Calculated properties

Within PBEsol on HSE06 geometries, substitutional Cl on the O site neighboring substitutional F on the O site in monoclinic zirconium(IV) oxide (space group P2_1/c) (charge -1, spin 1/2, on the O site with 3 Zr at a mean 2.09 Å and the O site with 3 Zr at a mean 2.09 Å, about C1 symmetry, nucleus: Zr with 5 O at 2.11 to 2.27 Å, 1 F at 2.35 Å and 1 Cl at 2.41 Å, 4.52 Å from the atom with the most spin) (remark: hardly checked against measurements for such a metal; this charge is never the stable one; the orbital term is left out, and may be large; the isotropic part lacks core polarization) is found to have an axial ⁹¹Zr hyperfine coupling b (A∥ = a + 2b) of 0.55 MHz.